Computed values

r2SCAN run on orthorhombic Ta₃Ir₁₂As₂ in C222, No. 21, (010)-oriented surface finished: work function = 4.81 eV
r2SCAN run on tetragonal WIrPt₂ in I4̄m2, No. 119, (114)-oriented surface finished: work function = 5.03 eV
LDA run on tetragonal Zr₄MoGe₃ in I4/mcm, No. 140, (211)-oriented surface finished: work function = 3.57 eV
r2SCAN run on tetragonal SrAl₃Ge in P4/mmm, No. 123, (001)-oriented surface finished: work function = 2.27 eV